SrLaZn10(010) [Pmmm, No. 47], top layer SrZn3, then 2 Zn
functional: r2SCAN
vacuum work function: 3.13 eV

MoTeS [P63mc, No. 186]
functional: r2SCAN+rVV10
E_above_hull: 55 meV/atom
cohesive energy: 4.45 eV per atom
ρ: 6.63 g/cc
formation energy per atom including spin-orbit coupling: -0.588 eV per atom

CuZnTi(PO4)3 [R3c], neutral Zn vacancy, Zn-rich
functional: r2SCAN
unrelaxed defect formation energy: 7.00 eV
Δμ_tot: 2 Bohr magnetons

Mg2CdS3 [Fdd2, No. 43], Ni substituting for Mg, site 8a: 0 0 0
functional: r2SCAN with HSE06 band edges
remark: further charges may be stable
E_ZPL (electron capture, initial charge +1): 2.70 eV
Franck-Condon shift d_FC for capture of an electron by a center of charge +1: 0.42 eV
average phonon energy for electron capture in charge state +1: 36 meV
lower bound to the Huang-Rhys S factor for electron capture at a centre in charge state +1: 11.5
classical electron capture barrier for charge state +1: 3.13 eV
E_em (radiative e⁻ capture, initial charge +1): 2.28 eV